Ba3ZnO (barium zinc oxide) [Pm-3m, cubic] (lattice fixed to that of Ca3ZnO) was studied in r2SCAN-L, where its DOS near EF (about ±0.2 eV) equals 0.982 states/eV per atom.

ZnCd2Ge3As6 [C2] was studied in r2SCAN meta-GGA, where its ΔHf equals -0.12 eV atom⁻¹.

Within DFT (PBEsol), ordered Mg0.5Cd0.5SnSb0.5As1.5 [Cm, monoclinic] is found to have a volume of 29.2 Å3/atom.

ordered PdIn0.5Al0.5 [P4/mmm, tetragonal] was studied in LAK, where its DOS near EF (about ±0.2 eV) equals 0.320 states/eV per atom.